Computed values

We ran LDA on Al substituting for Ge (5-fold site) in Y2CoNi4Ge3 (P-4m2) (1 in 9) and found that its N(E) within ~0.4 eV of E_F is 0.853 states/eV per atom, its spin polarization near the Fermi level is -18.67 %, its net spin magnetic moment per cell is 5.511 μ_B and its maximum local spin moment is 1.378 μ_B.
We ran r2SCAN on the (110) surface of Zr4TiIn5 (P4/mmm) (4.4 Å film) and found that its work function is 3.96 eV.